DFT results

## orthorhombic AgAu6Sb (space group Fmmm, No. 69)
DFT-r2SCAN results
electrons per atom (filled shells, Ag 4d): 9.9
band centre from the Fermi level (filled shells, Ag 4d): -4.80 eV
electrons per atom (filled shells, Au 5d): 9.8
band centre from the Fermi level (filled shells, Au 5d): -4.42 eV
electrons per atom (filled shells, Sb 5s): 1.9
band centre from the Fermi level (filled shells, Sb 5s): -9.44 eV

## monoclinic NiSiZr (space group P21/m, No. 11)
DFT-r2SCAN results
states at the Fermi level per eV per atom of its element (Zr 4d): 0.48
states at the Fermi level per eV per atom of its element (Ni 3d): 0.32
states at the Fermi level per eV per atom of its element (Si 3p): 0.11

## Zr3Fe2Rh (space group P4/mmm)
DFT-r2SCAN results
site moments (Fe): 1.70 μB
site moments (Rh): -0.04 μB

## skutterudite NdRu4Sb12
DFT-r2SCAN results
states at the Fermi level per eV per atom of its element (Nd 5d): 0.18
states at the Fermi level per eV per atom of its element (Ru 4d): 0.55
states at the Fermi level per eV per atom of its element (Sb 5s): 0.012
states at the Fermi level per eV per atom of its element (Sb 5p): 0.47

## Rb3PO4 (space group Pnma)
DFT-r2SCAN results
electrons per atom (filled shells, Rb 4p): 6.0
band centre from the valence band top (filled shells, Rb 4p): -9.48 eV
electrons per atom (filled shells, P 3p): 1.1
band centre from the valence band top (filled shells, P 3p): -4.19 eV
electrons per atom (filled shells, O 2p): 5.2
band centre from the valence band top (filled shells, O 2p): -1.93 eV

## monoclinic Br2CdH6N2 (space group C2/m, No. 12)
r2SCAN+rVV10 results
distance to the next valence band: 0.04 eV

## cubic HgPt4Yb (space group F-43m, No. 216)
DFT-r2SCAN results
volume: 18.0 Å³ per atom

## triclinic CaFeO14P4V (space group P1, No. 1)
DFT-HSE06 results
computed band gap: 2.57 eV